Simulation summary

Au3Cu intermetallic (R-3m), (11-20) surface, 8.5 Å thick / EAM (force field) / specific surface energy 1.24 J/m²
BaAg2SiSe2Te2 (100) (C2), 11.0 Å thick / DFT-HSE06 / specific surface energy 0.17 J/m²
Ni3Cu7 intermetallic (C2/m), (010) surface, 7.1 Å thick / EAM (force field) / specific surface energy 2.39 J/m²
PtCu3 (I4/mmm), (100) surface, 5.6 Å film / rev-vdW-DF2 (remark: doubtful: it includes the strain energy of another functional's geometry) / specific surface energy 1.98 J/m²
zirconium cobalt germanide ZrCoGe (Pnma), (010) surface, 9.7 Å thick / WC (remark: doubtful: it includes the strain energy of another functional's geometry) / specific surface energy 2.45 J/m²
Fe6PtPdNi2 intermetallic (P4mm), (110) surface, 7.5 Å thick / AM05 (remark: doubtful: it includes the strain energy of another functional's geometry) / specific surface energy 2.64 J/m²
TiNbRu2 intermetallic (P4/mmm), (110) surface, 6.5 Å thick / PET-OMAD-S (machine-learned potential) / specific surface energy 2.38 J/m²
TaSiP (P4/nmm), (100) surface, 10.2 Å film / HISS (remark: doubtful: it includes the strain energy of another functional's geometry) / specific surface energy 2.30 J/m²